Simulation summary

Calculations on C$_{15}$H$_{12}$N$_{6}$O$_{3}$Zn [P$\bar{1}$] with r2SCAN+rVV10 yield a m*$_{DOS}$,h of 5.2 m₀, an effective DOS N$_{v}$ (T = 300 K) of 3e+20 per cm³ and an energy offset between the first and second valence bands of 0.09 eV.

Calculations on the 193Ir Mössbauer spectrum of Ca5Ir2Bi [I4/mcm] with r2SCAN meta-GGA yield a chemical isomer shift of Ir relative to iridium metal of 2.02 mm/s.